crystal  symmetry  system  functional  remark  result
Y$_{3}$PSb$_{2}$  No. 164  +1.5% biaxial strain parallel to (0001), zero out-of-plane strain  PET-OMAD-S (machine-learned potential)  -  E$_{strained}$ − E$_{unstrained}$ 5.636 meV per atom; average in-plane normal stress (+ tensile, − compressive) 2.237 GPa
ordered PdTe$_{0.5}$Se$_{0.5}$S  No. 1  P1 site ordering, fraction of unlike pairs = 56%  r²SCAN  doubtful: it includes the strain energy of another functional's geometry  ΔE vs. P21 order 3.181 meV per atom
N  P63/mmc  -2% biaxial strain in the (0001) plane  GLLB-SC  doubtful: the differences between the cells may be largely numerical noise or rounding  average electron effective mass 2.17 m0
Cd$_{2}$Zn$_{5}$Te$_{7}$  No. 160  ε$_{biax}$ = -0.5% in the (0001) plane  GGA-PBEsol  -  cell volume per atom 29.5 Å3/atom